Calculated properties

## low-density a-InGaZnO<sub>4</sub> model with ρ = 5.53 g·cm⁻³, O atom (neighbours In at 2.10 Å (which has 5 O), In at 2.17 Å (5 O), In at 2.26 Å (6 O), In at 2.35 Å (6 O); 2.31 Å from the defect) at an O vacancy (charge +2; the missing O was bonded to 2 In and 2 Ga; nearest metals In at 2.3 Å, Ga at 2.5 Å, In at 2.6 Å, Ga at 3.0 Å and Ga at 3.3 Å)
r²SCAN with half a core hole results
remark: such values missed their lab check; a learned potential made the glass
shift of the onset of the O K-edge absorption (relative to the same atom without the defect): -0.39 eV
shift of the centroid of the O K-edge absorption (relative to the same atom without the defect): -0.54 eV